Computed values

According to r²SCAN, Br5 I1 In1 La1 Na2 (P1) has an E_form of -1.80 eV/atom.